DFT results

D022 NbAl₃ by DFT-r2SCAN -> R at 589 nm 53.47 %, index of refraction n for 589 nm light 4.766, imaginary refractive index (589 nm) 2.779, index of refraction n for 193 nm light 1.547, imaginary refractive index (193 nm) 3.366